Simulation summary

According to DFT (PBEsol), zinc blende AlN with Ca on 4.17% of the cation sites and Ge on 4.17% of the cation sites (stress-free, one quasi-random Al44Ca2Ge2N48 cell) (remark: not checked against measurements) has a total energy relative to the wurtzite structure of 57.7 meV per formula unit. According to r²SCAN+rVV10, lithium-substituted zincblende ZnO with a cation-site dopant fraction of 4.17% balanced by vacancies at 2.08% of the oxygen positions (stress-free, Zn46Li2O47 SQS supercell, one configuration) (remark: not checked against measurements) has a total energy relative to the wurtzite structure of 17.6 meV per formula unit. At the r2SCAN meta-GGA level, (Zn, Sn)-codoped AlN in the rocksalt structure (25% and 25% of cation sites, respectively) (stress-free, Al24Zn12Sn12N48 SQS supercell, one configuration) (remark: the same calculation in r2SCAN+rVV10 missed its lab check) shows a total energy relative to the wurtzite structure of 475.3 meV per formula unit. According to DFT-LDA, layered hexagonal (held flat) ZnS with Ca on 16.7% of the cation sites (stress-free, one quasi-random Zn40Ca8S48 cell) (remark: not checked against measurements) has a total energy relative to the wurtzite structure of 239.1 meV per formula unit.